Computed values

At the RPBE level, hexagonal CW shows a bulk resistivity × MFP, c direction of 30.35 10⁻¹⁶ Ω m².
At the PBE level, B1 CHf (+3% uniaxial strain along [001]) shows a bulk resistivity × MFP, c direction of 26.73 10⁻¹⁶ Ω m², an E(ε) − E(0) of 14.66 meV atom⁻¹ and a uniaxial tensile stress (negative in compression) of 12.03 GPa.
At the PBEsol level, CaCu5-type Cu5Y [P6/mmm] shows a bulk resistivity × MFP, c direction of 6.328 10⁻¹⁶ Ω m².
According to r2SCAN, alpha-CTa2 [P-3m1] (-1.2% biaxial strain in the (0001) plane) has a bulk resistivity × MFP, c direction of 20.05 10⁻¹⁶ Ω m², an E(ε) − E(0) of 7.552 meV atom⁻¹ and a mean in-plane stress (negative in compression) of -7.407 GPa.
According to PBEsol, AlB2-type B2Zr [P6/mmm] has a bulk resistivity × MFP, c direction of 25.87 10⁻¹⁶ Ω m².
According to r2SCAN, N2NbZr [P-6m2] has a bulk resistivity × MFP, c direction of 8.444 10⁻¹⁶ Ω m².
According to r2SCAN, CaRu2P2 [I4/mmm] (on the lattice of LaRu2P2) has a bulk resistivity × MFP, c direction of 18.00 10⁻¹⁶ Ω m².
According to PBEsol, CNbV [P3m1] has a bulk resistivity × MFP, c direction of 19.94 10⁻¹⁶ Ω m².
At the PBEsol level, Au2InSn [P3m1] shows a bulk resistivity × MFP, c direction of 9.009 10⁻¹⁶ Ω m².
According to r2SCAN, NiZr2 [I4/mcm] has a bulk resistivity × MFP, c direction of 17.44 10⁻¹⁶ Ω m².
At the PBEsol level, AuInPd2Sn2 [P-3m1] shows a bulk resistivity × MFP, c direction of 10.77 10⁻¹⁶ Ω m².
According to r2SCAN, Pt2Ga3 [P-3m1] (+1.5% biaxial strain in the (0001) plane, other dimensions held) has a bulk resistivity × MFP, c direction of 23.32 10⁻¹⁶ Ω m², an E(ε) − E(0) of 6.625 meV atom⁻¹ and a mean in-plane stress (negative in compression) of 4.172 GPa.
At the PBEsol level, Nb2ZrC3 [P-3m1] (on the lattice of Hf2ZrC3) shows a bulk resistivity × MFP, c direction of 12.61 10⁻¹⁶ Ω m².
According to PBEsol, CN2NbTa2 [P3m1] (remark: doubtful) has a bulk resistivity × MFP, c direction of 81.25 10⁻¹⁶ Ω m².
At the PBEsol level, CN2NbTi2 [P3m1] shows a bulk resistivity × MFP, c direction of 8.344 10⁻¹⁶ Ω m², a vt (polycrystal) of 5.527 km s⁻¹ and a Debye temperature derived from elastic moduli of 848.9 K.
At the PBEsol level, BNbTi [P3m1] (on the lattice of TiNbC) shows a bulk resistivity × MFP, c direction of 24.48 10⁻¹⁶ Ω m².